Simulation summary

Ag2 Be1 Ge1 O4 (space group I4̄) by DFT (r2SCAN) → Be–O nearest-neighbor distance 1.64 Å, Ge–O nearest-neighbor distance 1.76 Å, Ag–O nearest-neighbor distance 2.39 Å
Fe1 Mn2 (space group Cm) by DFT (r2SCAN) → smallest iron–iron separation d_min 2.42 Å, Mn–Fe nearest-neighbor distance 2.52 Å, smallest manganese–manganese separation d_min 2.53 Å
Ba1 Cu1 S4 Th1 (space group P2₁/m) by DFT (r2SCAN) → Cu–S nearest-neighbor distance 2.25 Å, Th–S nearest-neighbor distance 2.76 Å, Ba–S nearest-neighbor distance 3.13 Å
Cs1 Se4 Sm1 (space group P4/nbm) by r2SCAN+rVV10 → smallest selenium–selenium separation d_min 2.40 Å, Sm–Se nearest-neighbor distance 3.02 Å, Cs–Se nearest-neighbor distance 3.68 Å
Ti2CoGa2 (space group I41/amd) by DFT (r2SCAN) → Ti–Co nearest-neighbor distance 2.42 Å, Co–Ga nearest-neighbor distance 2.47 Å
La1 Ni10 Si2 (space group Immm) by DFT (r2SCAN) → Ni–Si nearest-neighbor distance 2.32 Å, smallest nickel–nickel separation d_min 2.35 Å, La–Ni nearest-neighbor distance 2.78 Å
Ac3 Bi1 K4 O8 (space group R3̄m) by DFT (r2SCAN) → Bi–O nearest-neighbor distance 2.48 Å, Ac–O nearest-neighbor distance 2.51 Å, K–O nearest-neighbor distance 2.86 Å
Ca4 Ga1 Pt1 (space group C2/c) by DFT (r2SCAN) → Ca–Pt nearest-neighbor distance 2.95 Å, Ca–Ga nearest-neighbor distance 3.13 Å